Computed values

SrPbHf₂O₆ (space group Cm)
functional: SCAN
remark: doubtful: it includes the strain energy of another functional's geometry
enthalpy of mixing ΔH_mix from the Ima2 end members PbHfO₃ and SrHfO₃: 4.471 meV per atom